DD-r²SCAN run on monoclinic hafnium oxide, substitutional Pd on the Hf site (Pd_Hf), spin magnetic moments of 1 and 0 μB in charge states -1 and -2, respectively, metastable in charge state -2 (remark: a lower electronic state was found; the host also self-traps holes; such values missed their lab check) finished: 0 K emission peak width (FWHM) for capture of a VBM hole by the -2 charge state = 0.52 eV
DD-r²SCAN run on beta-silicon nitride, substitutional Os on the Si site (Os_Si), spin magnetic moments of 1 and 0 μB in charge states -1 and -2, respectively, metastable in charge state -2 (remark: one charge is never the lowest (negative U); a lower electronic state was found; such values missed their lab check) finished: luminescence band width at 0 K for capture of an electron by the defect with charge -1 = 0.48 eV, 0 K emission peak width (FWHM) for capture of a VBM hole by the -2 charge state = 0.50 eV
HISS run on 4H-silicon carbide, Rh interstitial (Rhᵢ), net magnetization 0 μB (q = +3), 1 μB (q = +2) (remark: such values missed their lab check) finished: luminescence band width at 0 K for capture of an electron by the defect with charge +3 = 0.38 eV